When the (101) surface of ThCr2Si2-type BaCo2As2 (space group I4/mmm) (3.8 Å film) is calculated with LDA, the total magnetic moment per atom is 0.35 μB/atom.
We ran PW91 on the (100) surface of TiMn2Sn (space group Ama2) (4.4 Å film) (remark: doubtful) and found that its total magnetic moment per atom is 1.14 μB/atom.
When cubic LiMgFe4O8 (space group F-43m) is calculated with PBEsol+U (remark: not the ground state), the total magnetic moment per atom is 1.36 μB/atom.
When a thin film exposing the (111) face of Co (with a thickness of about 8 Å) is calculated with PBEsol, the total magnetic moment per atom is 1.64 μB/atom.
We ran HSE06 on ZrCrN2 (space group P-6m2) and found that its total magnetic moment per atom is 0.51 μB/atom.
When the (110) monoclinic Mn2V2O7 surface (space group C2/m) (15.0-Å-thick slab) is calculated with PBEsol, the total magnetic moment per atom is 0.91 μB/atom.
We ran PBE on the (010) surface of MoGeO4 (space group Cmmm) (6.7 Å film) (remark: not the ground state) and found that its total magnetic moment per atom is 0.30 μB/atom.
We ran HSE06 on the (11-20) surface of MnZnS2 (space group P3m1) (3.8 Å film) (remark: not the ground state) and found that its total magnetic moment per atom is 1.25 μB/atom.